r2SCAN on r2SCAN+rVV10 geometries run on (OH + H)/Si(100)-(2×1) (one pair per dimer, all OH on one side of the row), O atom (in Cl2MoO2; bonded to Mo) of reacted MoO2Cl2 (inserted into a surface Si-Si bond), surface coverage 0.85 nm⁻² (remark: other products may be lower; less sure, as electrons probably drifted into a level that the hole pulls down) finished: Bader charge of O with the core hole (hole charge included) = -0.51 e, Bader electrons gained by the adsorbate upon core-hole creation (overestimates the charge transfer) = 0.65
DFT-r2SCAN run on Si solute at the Σ13 (431)/[-111] symmetrical tilt grain boundary of bcc Mo, most stable interstitial site, solute coverage of 1 atom per 1.01 nm² (remark: this method missed its lab check) finished: ΔE_seg (bulk Mo substitutional reference, negative = exothermic segregation) = 0.23 eV